Calculated properties

| Crystal | Symmetry | System | Method | Remark | Result |
|---|---|---|---|---|---|
| In2GaAl3Sb6 | Pm | neutral O interstitial, 24-atom cell, from the pure elements | PBEsol | - | defect formation enthalpy ΔHf -2.09 eV |
| ordered ZnS₀.₅Te₀.₅ | R3m, rhombohedral | (11-20) face, 4.0 Å film | LDA | - | E_vac − E_CBM 3.41 eV |
| Ba₂CuGa₃Al₄ | C222, orthorhombic | lead incorporated on the gallium sublattice (5-fold site), 1 in 9 | r2SCAN+SOC | doubtful: it includes the strain energy of another functional's geometry | ΔE_sub 0.42 eV |
| BaPdSiGe2 | I4mm | - | PBEsol | - | near-Fermi-level density of states (DOS, window half-width ≈ 0.4 eV) 0.341 states/eV per atom |